{"compound": "triclinic LaRhAl11", "space_group": "P-1, #2", "system": "neutral aluminum monovacancy (V(Al)) (next to 8 Al and 2 Rh), 26-atom supercell", "method": "LAK", "density of states within about 0.4 eV of the Fermi level [states/eV per atom]": 0.365}
{"compound": "MgLaZn2In", "space_group": "I-4m2", "system": "neutral La-on-In antisite, 25-atom cell", "method": "DFT-PBEsol", "density of states within about 0.4 eV of the Fermi level [states/eV per atom]": 0.538}
{"compound": "LaPt4Ni", "space_group": "P-31m", "system": "Ga substituting for Pt (6-fold site), 1 in 24", "method": "DFT-HSE06", "density of states within about 0.4 eV of the Fermi level [states/eV per atom]": 0.523}
{"compound": "orthorhombic W5Sn", "space_group": "Cmmm, #65", "method": "DFT-r2SCAN", "density of states within about 0.4 eV of the Fermi level [states/eV per atom]": 0.668}
{"compound": "LaVNiP2", "space_group": "I-4m2", "method": "DFT-PBEsol", "density of states within about 0.4 eV of the Fermi level [states/eV per atom]": 0.779, "spin polarisation near the Fermi level [%]": 5.73, "largest spin moment on one atom [μB]": 0.872}
{"compound": "orthorhombic RuPt4NiGe4", "space_group": "Amm2, #38", "system": "neutral germanium monovacancy (V(Ge)) (next to 2 Ni, 4 Pt and 2 Ru), 30-atom supercell", "method": "DFT-PBEsol", "density of states within about 0.4 eV of the Fermi level [states/eV per atom]": 0.476}
{"compound": "theta-Al2Cu", "system": "magnesium replacing copper (Mg(Cu)), dopant: Mg, 6.25%", "method": "v2-sregTM", "remark": "doubtful: the k-mesh, or the interpolation on it, may be too coarse", "density of states within about 0.4 eV of the Fermi level [states/eV per atom]": 0.342}
{"compound": "triclinic Hf2NbSe3Te3", "space_group": "P1, #1", "method": "HSE06+D3(BJ)", "density of states within about 0.4 eV of the Fermi level [states/eV per atom]": 0.343}
{"compound": "cubic TiMoMn4", "space_group": "F-43m, #216", "system": "niobium replacing titanium (Nb(Ti)), site fraction 1/4", "method": "DFT-HSE06", "density of states within about 0.4 eV of the Fermi level [states/eV per atom]": 0.774}
{"compound": "rhombohedral Sc15TaPt4Pd8Zn4", "space_group": "R3m, #160", "method": "DFT-HSE06", "density of states within about 0.4 eV of the Fermi level [states/eV per atom]": 0.531}
{"compound": "orthorhombic VCoNi3Si7", "space_group": "Amm2, #38", "system": "arsenic replacing silicon (As(Si)) (site 3 of 5), site fraction 1/14", "method": "DFT-r2SCAN", "density of states within about 0.4 eV of the Fermi level [states/eV per atom]": 0.423}
{"compound": "tetragonal TiTaCo2Al4", "space_group": "P4mm, #99", "system": "vanadium replacing tantalum, site fraction 1/4", "method": "r²SCAN+rVV10", "density of states within about 0.4 eV of the Fermi level [states/eV per atom]": 0.639}
{"compound": "Sc2Ni3Sn2", "space_group": "Cm", "method": "BEEF-vdW", "density of states within about 0.4 eV of the Fermi level [states/eV per atom]": 0.691}
{"compound": "orthorhombic Hf4Al3", "space_group": "Cmmm, #65", "system": "neutral hafnium monovacancy (V(Hf)) (15-fold site), 28-atom supercell", "method": "LAK", "density of states within about 0.4 eV of the Fermi level [states/eV per atom]": 0.560}
{"compound": "A15 V3Ge", "space_group": "Pm-3n", "system": "Li substituting for Ge, 1 in 8", "method": "DFT-PBEsol", "density of states within about 0.4 eV of the Fermi level [states/eV per atom]": 1.304}
{"compound": "CaRh2P2", "space_group": "I4/mmm", "method": "DFT-r2SCAN", "density of states within about 0.4 eV of the Fermi level [states/eV per atom]": 0.499}
{"compound": "tetragonal V5B2C", "space_group": "I4/mcm, #140", "system": "titanium replacing vanadium (Ti(V)) (8-fold site), dopant: Ti, 5%", "method": "DFT (LDA)", "density of states within about 0.4 eV of the Fermi level [states/eV per atom]": 0.553}
{"compound": "Cu2O3", "space_group": "Cmmm", "system": "neutral Cu vacancy (site 2 of 3), 30-atom cell", "method": "DFT-PBEsol", "density of states within about 0.4 eV of the Fermi level [states/eV per atom]": 0.642, "spin polarisation near the Fermi level [%]": -4.98, "net spin moment of the cell [μB]": 3.647, "largest spin moment on one atom [μB]": 0.327}
{"compound": "MgLa2Zn4In3", "space_group": "C222", "system": "Au substituting for In (4-fold site), 1 in 9", "method": "DFT-PBEsol", "density of states within about 0.4 eV of the Fermi level [states/eV per atom]": 0.470}
{"compound": "TiFe4In", "space_group": "F-43m", "system": "neutral Ti-on-In antisite, 24-atom cell", "method": "DFT-PBEsol", "remark": "doubtful", "density of states within about 0.4 eV of the Fermi level [states/eV per atom]": 0.872, "spin polarisation near the Fermi level [%]": -6.09, "net spin moment of the cell [μB]": 23.33, "largest spin moment on one atom [μB]": 1.708}
{"compound": "orthorhombic AuTaS3", "space_group": "Cmcm, #63", "method": "OFR2", "density of states within about 0.4 eV of the Fermi level [states/eV per atom]": 0.056}
{"compound": "monoclinic W3SnS4Se4", "space_group": "Pm, #6", "system": "arsenic replacing sulfur (As(S)) (site 1 of 4), site fraction 1/8", "method": "HISS", "density of states within about 0.4 eV of the Fermi level [states/eV per atom]": 0.247}
{"compound": "orthorhombic Mg5AgZn2", "space_group": "Fmmm, #69", "system": "neutral silver monovacancy (V(Ag)), 32-atom supercell", "method": "DFT-HSE06", "density of states within about 0.4 eV of the Fermi level [states/eV per atom]": 0.288}
{"compound": "tetragonal ZrRh2Cu", "space_group": "P4/mmm, #123", "system": "zinc replacing copper (Zn(Cu)), site fraction 1/8", "method": "DFT-PBEsol", "remark": "doubtful", "density of states within about 0.4 eV of the Fermi level [states/eV per atom]": 0.754}